half-Heusler TiNiSi by DFT-PBE => formation energy -0.8 eV/atom
PtAuHg$_{2}$Ge$_{2}$ (R-3m, no. 166) by DFT-PBE => formation energy 0.0 eV/atom
Fe2PtNi9 (P4/mmm) by RPBE (remark: doubtful: it includes the strain energy of another functional's geometry) => formation energy 0.0 eV/atom
L12 Ni3Fe (Pm-3m) by DFT (LDA) => formation energy -0.1 eV/atom
Er$_{3}$Co$_{3}$Bi$_{4}$ (I-43d, no. 220) by DFT-PBE => formation energy -0.3 eV/atom
InBNAs (Pmm2, no. 25) by DFT-PBEsol => formation energy -0.1 eV/atom
PbSnSeTe (R3m, no. 160) by SevenNet-l3i5 (machine-learned potential) => formation energy -0.4 eV/atom
Ge$_{4}$S$_{7}$Se (R3m, no. 160) by DFT-PBEsol => formation energy -0.3 eV/atom
PbSi2C2Sn (P3m1) by rev-vdW-DF2 => formation energy 0.1 eV/atom
AlBN$_{2}$ (R3m, no. 160) by PET-OMAD-S (machine-learned potential) => formation energy -1.1 eV/atom
TaN (P63/mmc) by DFT (LDA) (remark: doubtful: it includes the strain energy of another functional's geometry) => formation energy -1.5 eV/atom [experiment: TaN (phase not stated): formation enthalpy = -58.2 kcal/mol (298 K)]
Sr2NbSnO6 (P4/mmm) by DFT (LDA) => formation energy -2.9 eV/atom